First-principles data

formula, system, theory, remark, activation energy [eV], reverse reaction barrier [eV]
otherwise adsorbate-free Si(001)-2×1 at −1.5% in-plane strain, "reaction PH2* → PH* + H* (decomposition of an adsorbed fragment; the group's H moves to a surface Si atom that is two bonds from its site, and its P atom bonds to a surface Si atom that is two bonds from its site) at the two atoms of one dimer (Si-PH2 and Si-H), 2.29 nm² supercell", HSE06-D3(BJ)//r2SCAN+rVV10, r2SCAN+rVV10 missed its lab check on barriers; a bare dimer is flat rather than buckled in some state, 1.03, 1.28